First-principles data

ωB97M-V//r2SCAN+rVV10 predicts that the reaction C8H11O2Si* + H* → C6H6 + C2H6O2Si* at a full inhibitor layer of trimethoxy(phenyl)silane (bound by SiPh(OMe)3 + H* → SiC8H11O2* + CH4O; 2.5 per nm²) on a-HfO2 with a surface OH coverage of 6.7 per nm² (1.19 nm² supercell) (remark: r2SCAN+rVV10 missed its lab check on layers' densities and losses; one patch of a glass that a learned potential made; other bonds change too) has an activation barrier of 1.84 eV, a reaction energy (to the adsorbed products) of -0.50 eV, a reaction energy (to the separated products) of -0.13 eV and a desorption energy of the gaseous product of 0.37 eV.